First-principles data

vdW-DF-C09 run on Al2GaB3N6 (Cm) finished: CBM effective mass = 0.55 m0
MACE-MPA-0 (machine-learned potential) run on ScNaPBr (R3m) finished: bulk modulus B = 36 GPa
GGA-PBEsol run on AlInYN3 (C2/m) finished: average Y-site bond length (6 nearest neighbors) = 2.344 Å
HSE06 run on Zr3S2Se4 (P-3m1), lattice parameters set to Pt3S2Se4 values finished: calculated band gap E_g = 0.00 eV
PET-OMat-S (machine-learned potential) run on ordered Sc0.4In0.4Ga0.2N (R3m), uniaxial strain ε = +1% along [0001] finished: mean atomic volume = 11.9 Å3/atom
GGA-PBEsol run on In2Ga3P2As3 (Imm2), -3% uniaxial strain along [001] finished: directional harmonic mean hole mass ⟨1/m_h*⟩⁻¹ = 0.081 m0, strain energy = 4.596 meV atom⁻¹, uniaxial stress (tension positive) = -1.982 GPa
GGA-PBE run on GeSe2 (I-42d), uniaxial strain ε = +1.5% along [001] finished: mean atomic volume = 29.3 Å3/atom
optB88-vdW run on W2HfGe3Si3 (I4mm), lattice parameters set to VW2Ge3Si3 values finished: average DOS within approximately ±0.2 eV of the Fermi level = 0.212 states/eV per atom
WC run on ordered Mg0.25Zn0.75O (P3m1) finished: directional harmonic mean hole mass ⟨1/m_h*⟩⁻¹ = 0.626 m0
GGA-PBE run on ThCr2Si2-type Fe2BaAs2, uniaxial strain ε = -1.6% along [001] finished: calculated band gap E_g = 0.00 eV; vs experiment: unstrained Fe2BaAs2 (phase not stated): band gap 0 eV (a metal, no gap)
r²SCAN run on LiInPb2O6 (Pmm2) (remark: doubtful: it includes the strain energy of another functional's geometry) finished: heat of formation = -1.19 eV/atom
r²SCAN run on In2AlSb3 (P-3m1) finished: theoretical density = 6.463 g/cm³, mean distance to the closest neighbouring atom = 2.945 Å, lattice parameter a = 4.240 Å, c-axis lattice parameter = 10.27 Å, average Al-site bond length (6 nearest neighbors) = 2.873 Å
SevenNet-0+D3(BJ) (machine-learned potential) run on Zn2HgO3 (R3) finished: elastic stiffness coefficient c44 = 20.97 GPa
GGA-PBE run on FeZrC4 (I4/mmm) finished: heat of formation = 0.72 eV/atom
GLLB-SC run on ordered Sr0.5Ca0.5Hf0.5Zr0.5O3 (F-43m), P = 12 GPa (remark: doubtful) finished: directional harmonic mean hole mass ⟨1/m_h*⟩⁻¹ = 1.056 m0
GGA-PBEsol run on Li3Ti (Pm-3m) finished: mean atomic volume = 17.6 Å3/atom
GGA-PBEsol run on AgGaSTe (Aem2) finished: mean atomic volume = 25.4 Å3/atom
GFN1-xTB (tight binding) run on WNbS2Se2 (P3m1), (0001) in-plane biaxial strain of -2.4% finished: average DOS within approximately ±0.2 eV of the Fermi level = 0.758 states/eV per atom, strain energy = 10.58 meV atom⁻¹, mean in-plane normal stress in the tension-positive convention = -4.318 GPa
LAK run on LiCsSO (P3m1) finished: heat of formation = -1.10 eV/atom
GGA-PBE run on Pt6Co5Fe (Cmmm), (001) in-plane biaxial strain of +1.5% finished: lattice parameter a = 5.480 Å, cell parameter along the b axis = 22.75 Å, c-axis lattice parameter = 2.670 Å, theoretical density = 15.18 g/cm³, mean distance to the closest neighbouring atom = 2.670 Å, d_min(Pt–first shell) = 2.670 Å
r²SCAN run on BAl2N3 (Immm) finished: calculated direct band gap = 3.944 eV
HSE06 run on AuInCl4 (C2/m), at 0.5 GPa finished: calculated direct band gap = 2.315 eV
PET-MAD-S 1.6 (machine-learned potential) run on TaTiC2 (P4/mmm) (remark: without LO-TO splitting) finished: top zone-centre optical mode = 572 cm-1
GGA-PBEsol run on ZrTiH2 (Pmmm), +3% uniaxial strain along [010] finished: mean atomic volume = 11.3 Å3/atom